Calculated properties

Formula & Space group & Case & Method & Remark & Result \\
\hline
Ga4Al4N7P & Cm, #8 & neutral Ga vacancy (site 2 of 4), 32-atom cell & TM & doubtful: the moment doesn't fit the electron count, so bands are partly filled on this k-mesh & total spin magnetic moment of the cell 2.001 Bohr magnetons; maximum site-projected spin moment 0.421 Bohr magnetons \\
SrPt2In3 & Cmcm, #63 & (110) surface plane, 20.2 Å film & HSE06 & doubtful: it includes the strain energy of another functional's geometry & E_surf 0.82 J/m2 \\
Ca4La & R-3m, #166 & (11-20) surface plane, 3.8 Å film & HSE06 & - & theoretical band gap E_g 0.00 eV \\
RuNiGeSi & P21 & (001) surface, 4.6 Å film & r²SCAN & - & density of states within about 0.2 eV of the Fermi energy 0.377 states/eV per atom \\